Computed values

- Mg<sub>2</sub>IrAg<sub>2</sub> [I4/mmm]: PBEsol + spin-orbit coupling λ<sub>e</sub>-ph 0.22, Σλ_ν/λ for the three lowest phonon branches (ν = 1–3) 49 %, superconducting T<sub>c</sub> 0.00 K, anisotropic T<sub>c</sub> 0.00 K, renormalized Sommerfeld coefficient γ<sub>0</sub>(1 + λ<sub>ep</sub>) 4.3 mJ/(K² mol of formula units), DOS at E<sub>F</sub> summed over both spin channels 0.30 per eV per atom
- Co<sub>2</sub>Pt<sub>2</sub>O<sub>7</sub> [Fd-3m]: r2SCAN+U Co root mean square displacement (1D RMSD) at 298 K 0.075 Å, Pt root mean square displacement (1D RMSD) at 298 K 0.049 Å, O root mean square displacement (1D RMSD) at 298 K 0.078 Å
- Mg<sub>2</sub>(SeO<sub>3</sub>)F<sub>2</sub> [Pnma]: r2SCAN centroid of the Mg-projected phonon DOS 324 1/cm, centroid of the Se-projected phonon DOS 271 1/cm, centroid of the O-projected phonon DOS 462 1/cm, centroid of the F-projected phonon DOS 302 1/cm
- GeTaF7 [P21]: r2SCAN (remark: signs depend on the cell's orientation) NLO coefficient d22 -2.12 pm/V, NLO coefficient d23 0.55 pm/V, NLO coefficient d16 -0.14 pm/V, NLO coefficient d14 0.08 pm/V
- Ba<sub>3</sub>Ho<sub>2</sub>Cu<sub>2</sub>PtO<sub>10</sub> [C2/m]: r2SCAN mean atomic volume 14 Å³/atom
- La<sub>2</sub>MoO<sub>6</sub> [I-42m], holes in the valence band: r2SCAN + spin-orbit coupling Seebeck coefficient (1e+18 cm⁻³ doping, 600 K) 815 μV K⁻¹, Seebeck coefficient (1e+19 cm⁻³ doping, 600 K) 617 μV K⁻¹, Seebeck coefficient (1e+20 cm⁻³ doping, 600 K) 418 μV K⁻¹, Seebeck coefficient (1e+21 cm⁻³ doping, 600 K) 219 μV K⁻¹
- MgMnIn<sub>4</sub>Se<sub>8</sub> [R3m]: r2SCAN+rVV10 centroid of the Mg-projected phonon DOS 239 1/cm, centroid of the Mn-projected phonon DOS 139 1/cm, centroid of the In-projected phonon DOS 112 1/cm, centroid of the Se-projected phonon DOS 140 1/cm
- Ruddlesden–Popper BaLa<sub>2</sub>In<sub>2</sub>O<sub>7</sub>, at 300 K: r2SCAN cubic anharmonicity of the forces at classical thermal amplitudes as a percentage of the harmonic term 17, four-phonon scattering as a percentage of all scattering of heat-carrying phonons 8, Wigner coherence term as a percentage of total κ<sub>L</sub> 29